{"compound": "P63/mmc La(0001) on Pnnm FeP2(001)", "method": "r2SCAN+rVV10", "minimum interfacial distance [angstrom]": 2.55, "dipole potential step across the interface [eV]": -1.54}
{"compound": "Al- or Ga-site B at the Al0.25Ga0.75As-on-GaAs(001) interface", "system": "0.78×10¹⁴ per cm²", "method": "r2SCAN meta-GGA", "impurity segregation energy (interface minus bulk GaAs) [eV]": -0.01, "impurity segregation energy (interface minus bulk Al0.25Ga0.75As) [eV]": 0.00, "shift of the VBO and CBO (Al0.25Ga0.75As − GaAs) [eV]": 0.00}
{"compound": "P4/nmm bismuth oxychloride (001) covered by R-3m cadmium cyanamide (01-12)", "method": "r2SCAN+rVV10", "work of separation [J/m2]": 0.30, "minimum interfacial distance [angstrom]": 3.02, "dipole potential step across the interface [eV]": 0.40}
{"compound": "SiGe(110) covered by Ta5B6", "method": "r2SCAN meta-GGA", "interfacial energy σ [J/m2]": 1.46}
{"compound": "Fm-3m HoAs(100) on Pm-3m SrTiO3(100)", "method": "r2SCAN+rVV10", "remark": "this method failed a lab check: work of separation", "work of separation [J/m2]": 1.93}
{"compound": "interface of SiGe (34.375% Ge) with SiGe (3.125% Ge), coherently strained to (001)-oriented Si", "method": "HSE06 + SOC", "conduction band lineup (Si0.96875Ge0.03125 measured from Si0.65625Ge0.34375) [eV]": -0.103, "valence band lineup (Si0.65625Ge0.34375 measured from Si0.96875Ge0.03125) [eV]": 0.325, "calculated band gap Eg of Si0.65625Ge0.34375 [eV]": 0.875, "calculated band gap Eg of Si0.96875Ge0.03125 [eV]": 1.097}
{"compound": "Fm-3m strontium sulfide (100) covered by F-43m YNiSb(110)", "method": "r2SCAN+rVV10", "work of separation [J/m2]": 0.83, "minimum interfacial distance [angstrom]": 2.82, "dipole potential step across the interface [eV]": 0.96}
{"compound": "P2_1/m hafnium trisulfide (001) on Fm-3m strontium oxide (100)", "method": "r2SCAN+rVV10 with HSE06 band edges", "valence band lineup (HfS3 measured from SrO) [eV]": -0.86, "conduction band lineup (HfS3 measured from SrO) [eV]": -3.70}
{"compound": "F-43m aluminum phosphide (110) on P-4m2 AlGaAs2(112) [zincblende (110)], coincidence cell 2", "method": "HSE06 hybrid DFT", "remark": "not checked against measurements", "valence band lineup (AlP measured from AlGaAs2) [eV]": -0.94, "conduction band lineup (AlP measured from AlGaAs2) [eV]": -0.45}
{"compound": "Re(0001) on W-ended W2B(001) (CuAl2 structure)", "method": "r2SCAN+rVV10", "work of separation [J/m2]": 6.31, "work of adhesion Wad (at most 2γ_metal) [J/m2]": 6.31, "equilibrium wetting angle θeq [degrees]": 15, "equilibrium interfacial distance d0 [angstrom]": 2.23}
{"compound": "Pm-3m LiTl(110) on top of F-43m indium phosphide (110)", "method": "r2SCAN+rVV10 with HSE06 band edges", "remark": "this method failed a lab check: a barrier's change between two metals on one substrate", "ΦBn [eV]": 0.43, "ΦBp [eV]": 0.95}
{"compound": "P-3m1 lanthanum oxide (01-11) covered by Cmcm hafnium pentatelluride (010)", "method": "r2SCAN+rVV10", "remark": "this method failed a lab check: work of separation", "work of separation [J/m2]": 0.32}
{"compound": "I4/mmm Sr2ZnN2(001) covered by C2/c Y2MoO6(100)", "method": "r2SCAN+rVV10", "work of separation [J/m2]": 1.32, "minimum interfacial distance [angstrom]": 2.42, "dipole potential step across the interface [eV]": 2.30}
{"compound": "I-42d copper gallium diselenide (110) on F-43m gallium arsenide (110)", "method": "r2SCAN+rVV10 with HSE06 band edges", "remark": "this method missed its lab check", "conduction band lineup (CuGaSe2 measured from GaAs) [eV]": -0.25}
{"compound": "interface of La0.5Bi0.5Sc0.5Y0.5O3 with bismuth scandate, coherently strained to (001)-oriented La0.5Bi0.5Sc0.5Y0.5O3", "method": "a dielectric-dependent hybrid + SOC", "remark": "this method failed a lab check: barrier for electrons", "conduction band lineup (BiScO3 measured from La0.5Bi0.5Sc0.5Y0.5O3) [eV]": -0.521}
{"compound": "α-Ga2O3(0001) covered by Be2Fe", "method": "r2SCAN meta-GGA", "interfacial energy σ [J/m2]": -3.10}